DFT results

Within GGA-PBEsol, RbLiSe in P4/nmm, no. 129 is found to have a volume per atom of 26 Å3/atom.
Within PET-OMAD-S+D3(BJ) (machine-learned potential), Sr₂SnI₆ in R3̄m, no. 166 (under 1 GPa pressure) is found to have a volume per atom of 37 Å3/atom.
Li₄Co₃IrTe₈ in R3̄m, no. 166 was studied in r²SCAN, where its volume per atom equals 26 Å3/atom.
Within PET-MAD-S 1.6 (machine-learned potential), Ge5S3Se2 in Immm is found to have a volume per atom of 21 Å3/atom.
Within r²SCAN, ScTaO4 in P21212 is found to have a volume per atom of 12 Å3/atom.
argyrodite-type Li₆PSe₅Cl was studied in GGA-PBEsol, where its volume per atom equals 23 Å3/atom.
K₂HfClBr₅ in I4mm, no. 107 was studied in r²SCAN, where its volume per atom equals 32 Å3/atom.
InGa₂B₂Sb₅ in R3m, no. 160 was studied in r²SCAN, where its volume per atom equals 26 Å3/atom.